Computed values

r2SCAN gives KGeIO6 (P312) a modulus of rigidity (G) of 33.4 GPa, a Young's modulus of elasticity of 85.4 GPa, a negative ratio of transverse to axial strain of 0.28, a density of 4.19 g cm⁻³, a hydrostatic bulk modulus of 47.5 GPa and a universal elastic anisotropy (A_U) of 3.4.